Simulation summary

clean Cu(111), C atom (bonded to 3 H and O; one of 3 alike) of intact adsorbed Si(nPr)(OMe)3, at a coverage of 0.67/nm²; r2SCAN ΔSCF on r2SCAN+rVV10 geometries (remark: not checked against measurements); core-level C 1s binding-energy shift (relative to C bonded to 3 H and O in gaseous Si(nPr)(OMe)3, after adding the adsorbate-free surface's work function): -0.66 eV; initial-state part of the C 1s shift (relative to C bonded to 3 H and O in gaseous Si(nPr)(OMe)3, after adding the adsorbate-free surface's work function): 1.54 eV; final-state (screening) part of the C 1s shift (relative to C bonded to 3 H and O in gaseous Si(nPr)(OMe)3, after adding the adsorbate-free surface's work function): -2.20 eV
clean W(110), C atom (in C6H5CoO; bonded to O and Co, and to 3 W of the surface) of the adsorbed product of the step CoCp(CO)2 → Co(C5H5)(CO)* + CO*, at a coverage of 0.88/nm²; PBEsol ΔSCF on r2SCAN+rVV10 geometries (remark: not checked against measurements; the product may have lower forms); C 1s core-level shift relative to C bonded to O and Co in gas-phase CoCp(CO)2, after adding the work function of the adsorbate-free surface: -3.22 eV
bare C54-TiSi2(001), C atom (bonded to H, 2 C and Mg; one of 6 alike) of intact adsorbed MgCp2, coverage 0.64 per nm²; PBEsol ΔSCF on r2SCAN+rVV10 geometries (remark: not checked against measurements; the thin slab distorts; the surface is metastable, as it has a lower form; partly dissociated, with a bond stretched by over 18%; a charge-transfer final state, so the main line may lie higher); core-level C 1s binding-energy shift (relative to C bonded to H, 2 C and Mg in gaseous MgCp2, after adding the adsorbate-free surface's work function): -1.49 eV
silanol-terminated SiO2 (α-cristobalite, (101) face) with 4.9 single ≡Si–OH sites per nm², C atom (in C4H12NSi; bonded to N and 3 C) of the adsorbed product of the step O-H* + SiH2(NHtBu)2 → O-SiH2(NHtBu)* + tBuNH2, at a coverage of 0.61/nm²; HSE06 ΔSCF on r2SCAN+rVV10 geometries (remark: not checked against measurements; the product may have lower forms); core-level C 1s binding-energy shift (relative to C bonded to N and 3 C in gaseous SiH2(NHtBu)2): 0.30 eV
fluorinated m-HfO2(-111) slab with 18.3 F atoms per nm² of surface, C atom (bonded to H and 2 C) of intact adsorbed acetylacetone (enol), at a coverage of 0.76/nm²; PBEsol ΔSCF on r2SCAN+rVV10 geometries (remark: not checked against measurements; the surface is metastable, as it has a lower form; a bond of the surface opens); C 1s CLS vs. gaseous acetylacetone (C site bonded to H and 2 C): 1.71 eV
clean Mo(110), C atom (in CH3; bonded to 3 H, and to 3 Mo of the surface) of reacted AlHMe2 (split into CH3Al (on Mo), H (on Mo) and CH3 (on Mo)), at a coverage of 0.89/nm²; r2SCAN ΔSCF on r2SCAN+rVV10 geometries (remark: not checked against measurements; other products may be lower); core-level C 1s binding-energy shift (relative to C bonded to 3 H and Al in gaseous AlHMe2, after adding the adsorbate-free surface's work function): -0.83 eV; initial-state part of the C 1s shift (relative to C bonded to 3 H and Al in gaseous AlHMe2, after adding the adsorbate-free surface's work function): 2.41 eV; final-state (screening) part of the C 1s shift (relative to C bonded to 3 H and Al in gaseous AlHMe2, after adding the adsorbate-free surface's work function): -3.24 eV
TiN(111) covered by 2/3 ML O + 1/3 ML OH, both on the N sites that continue the bulk lattice, C atom (in C6H16N, which has no bond to the surface; bonded to 2 H, N and C; one of 3 alike) of reacted NEt3 (turned into C6H16N (with H from the slab, with no bond to the surface)), at a coverage of 1.08/nm²; r2SCAN ΔSCF on r2SCAN+rVV10 geometries (remark: not checked against measurements; an idealized termination; other products may be lower; the hole is probably overscreened in this small cell; a charge-transfer final state, so the main line may lie higher); core-level C 1s binding-energy shift (relative to C bonded to 2 H, N and C in gaseous NEt3, after adding the adsorbate-free surface's work function): 0.32 eV; final-state (screening) part of the C 1s shift (relative to C bonded to 2 H, N and C in gaseous NEt3, after adding the adsorbate-free surface's work function): -1.46 eV
clean β-Si3N4(0001) surface, C atom (bonded to H and 2 C, and to N of the surface; C-C 1.46 to 1.57 Å, C-surface N 1.54 Å) of intact adsorbed aniline, at a coverage of 0.67/nm²; HSE06 ΔSCF on r2SCAN+rVV10 geometries (remark: not checked against measurements; the surface is metastable, as it has a lower form); core-level C 1s binding-energy shift (relative to C bonded to H and 2 C in gaseous aniline, 1.39 and 1.40 Å from its heavy neighbours): 2.25 eV
Cl-terminated Si(111) (one Cl per top-layer Si atom), C atom (in CH3; bonded to 3 H, and to Si of the surface) of reacted InMe3 (split into C2H6ClIn (with Cl from the slab, with no bond to the surface) and CH3 (on Si)), at a coverage of 0.87/nm²; r2SCAN ΔSCF on r2SCAN+rVV10 geometries (remark: not checked against measurements; other products may be lower); C 1s core-level shift (CLS) referenced to C with 3 H and one In as bonded neighbors in the free TMIn molecule: -0.52 eV; initial-state part of the C 1s shift (relative to C bonded to 3 H and In in gaseous InMe3): 1.08 eV; final-state (screening) part of the C 1s shift (relative to C bonded to 3 H and In in gaseous InMe3): -1.60 eV
4H-SiC (P63mc), fluorine–phosphorus complex (F_C–P_Si), 4H polytype, charge 0, on the Si site with 4 C at 1.89 to 1.90 Å and the C site with 4 Si at 1.89 Å, atom: C with 1 P at 1.88 Å and 3 Si at 1.88 to 1.92 Å, 1.9 Å from the defect; HSE06 ΔSCF on r2SCAN geometries (remark: such values missed their lab check); C 1s core-level shift relative to the same site in the perfect crystal: 0.48 eV; ΔEB(C 1s) relative to the perfect-crystal C site average: 0.50 eV
NH2/H-terminated AlN(10-10) (one NH2 on each top-layer Al, one H on each top-layer N), C atom (in C4H10AlO; bonded to H, O and 2 C) of the adsorbed product of the step N-H* + AlMe2(OiPr) → N-AlMe(OiPr)* + CH4, at a coverage of 1.08/nm²; r2SCAN ΔSCF on r2SCAN+rVV10 geometries (remark: not checked against measurements; the product may have lower forms); chemical shift of the C 1s binding energy against C with H, O and 2 C neighbours in a free dimethylaluminium isopropoxide (DMAI) molecule: -1.02 eV; initial-state part of the C 1s shift (relative to C bonded to H, O and 2 C in gaseous AlMe2(OiPr)): 0.02 eV; final-state (screening) part of the C 1s shift (relative to C bonded to H, O and 2 C in gaseous AlMe2(OiPr)): -1.04 eV
hydroxylated (-111) face of monoclinic-phase ZrO2 bearing 4.5 bridging OH groups per square nanometer, C atom (in C2H7NOZr; bonded to 3 H and N; one of 2 alike) of the adsorbed product of the step (O)2Zr(NMe2)2* + H2O → (O)2Zr(NMe2)(OH)* + HNMe2 (earlier: Zr(NMe2)4 binds at O-H and loses NMe2 as HNMe2, then the grafted group loses NMe2 as HNMe2 to another O-H), at a coverage of 0.75/nm²; r2SCAN ΔSCF on r2SCAN+rVV10 geometries (remark: not checked against measurements; the product may have lower forms); binding-energy shift of the C 1s photoelectron peak relative to the C site bonded to 3 H and N in the gas-phase TDMAZ precursor: -1.27 eV; C 1s core-level shift excluding final-state screening (vs. C coordinated to 3 H and one N in Zr(NMe2)4 gas): -0.24 eV; final-state (screening) part of the C 1s shift (relative to C bonded to 3 H and N in gaseous Zr(NMe2)4): -1.03 eV